Simulation summary

crystal & space group & method & remark & result \\
\hline
Y2RhIrIn4 & No. 38 & r²SCAN & metallic, and in good metals electrons carry most of the heat & bulk-to-shear modulus ratio 3.06; longitudinal wave velocity 4.02 km/s; transverse speed of sound 1.92 km/s; mean acoustic wave velocity 2.15 km/s; characteristic Debye temperature Θ 230 K; minimal lattice thermal conductivity (k_min) 0.56 W m-1 K-1 \\
WMo3 & Cmcm & r²SCAN & - & W 5d PDOS at EF (states/eV/W atom) 0.34; Mo 4d PDOS at EF (states/eV/Mo atom) 0.45 \\
KSiF5 & No. 44 & r²SCAN & - & electron effective mass along [010] 0.62 m_0; electron mass parallel to the c-axis 0.64 m_0; effective electron mass in the a direction 0.66 m_0 \\
Mn2AuC & No. 166 & r²SCAN & - & unscreened free-electron (Drude) plasma energy 2.27 eV; smallest principal value of unscreened ħω_p 1.53 eV; ħω of the lowest plasmon 10.74 eV; LSPR quality factor −ε′/ε″ (λ = 633 nm) 0.22; solar absorptivity of the opaque material 40 %; VLT (10 nm film) 29 % \\